Simulation summary

trigonal ErDyCs2Se4 (#164) by r²SCAN+rVV10 → electron effective mass m* 0.48 mₑ
tetragonal Rh4Mn3Ta (#123) by r²SCAN → absorption cross section per unit volume of a small sphere in water from 400 to 700 nm 12 μm²/μm³, absorption cross section per unit volume of a small sphere in water from 700 to 1350 nm 3.1 μm²/μm³
Y6GeAs2Te3 (C2/m) by r²SCAN+rVV10 → bulk modulus B0 72 GPa
tetragonal CaAs2F12 (#115) by GW (G0W0 from r²SCAN) → computed minimum vertical gap between the valence and conduction bands 11.18 eV, renormalisation factor Z at the valence-band maximum 0.82, quasiparticle weight at the conduction band minimum 0.87, computed fundamental gap including spin–orbit effects 11.14 eV, computed minimum vertical band gap in the presence of SOC 11.17 eV
monoclinic C10H12BrNO2 (#4) by r²SCAN+rVV10 → nitrogen 2p occupation number per atom 3.8, DOS-weighted average of E − E_VBM over occupied N 2p states -5.19 eV, bromine 4p occupation number per atom 5.0, DOS-weighted average of E − E_VBM over occupied Br 4p states -2.38 eV
monoclinic Re6CsS8Br3 (#14) by r²SCAN → cesium 5p occupation number per atom 6.0, DOS-weighted average of E − E_VBM over occupied Cs 5p states -7.83 eV, rhenium 5d occupation number per atom 5.5, DOS-weighted average of E − E_VBM over occupied Re 5d states -3.14 eV, sulfur 3p occupation number per atom 4.4, DOS-weighted average of E − E_VBM over occupied S 3p states -3.21 eV
V2Fe3Al3 (Immm) by r²SCAN → ρ × λ (worst axis) 124 ×10⁻¹⁶ Ω m²
hexagonal Ta3RuS6 (#182) by r²SCAN → real part of the dielectric function at 633 nm 7.3, imaginary part of the relative permittivity at 633 nm 9.2